Calculated properties

Cs2CdGeO4 (I-4) by rMGGAC (remark: doubtful) -> hole effective mass mh* harmonically averaged over directions 3.477 m0
BeGa2Te4 (I-4), +1% biaxial strain in the (001) plane by r²SCAN -> hole effective mass mh* harmonically averaged over directions 0.270 m0, strain energy 1.116 meV atom⁻¹, average in-plane stress (σxx + σyy)/2 (tensile > 0) 0.655 GPa
C5FeO5 (C2/c), -2% (001) biaxial strain by rVV10 (remark: doubtful) -> hole effective mass mh* harmonically averaged over directions 5.655 m0
SiS2 (C2221) by HSE (remark: doubtful) -> hole effective mass mh* harmonically averaged over directions 1.343 m0
Ba2BiNbO6 (R3) by mBJ -> hole effective mass mh* harmonically averaged over directions 2.232 m0
MgHg2ZnTe4 (R3m) by r²SCAN -> hole effective mass mh* harmonically averaged over directions 0.122 m0
Rb2PbSe2 (Ibam) by r²SCAN -> hole effective mass mh* harmonically averaged over directions 2.464 m0
C18H10Cl2 (P-1) by r2SCAN+D3(BJ) (remark: doubtful: two programs disagree under rVV10) -> hole effective mass mh* harmonically averaged over directions 3.507 m0
Ag3ZrF7 (R3m) by HSE (remark: doubtful) -> hole effective mass mh* harmonically averaged over directions 4.210 m0
In3Al4P4As3 (R3m), at 4.5 GPa by r²SCAN -> hole effective mass mh* harmonically averaged over directions 0.286 m0
Cs2NaScCl6 double perovskite (Fm-3m), -2% biaxial strain in the (001) plane by mBEEF (remark: doubtful) -> hole effective mass mh* harmonically averaged over directions 1.844 m0
CB4Cl6O (R3m), +3% shear deformation between [11-20] and [0001] by r2SCAN+D3(BJ) (remark: doubtful: the result may have an error that comes from the set-up or the analysis) -> hole effective mass mh* harmonically averaged over directions 6.860 m0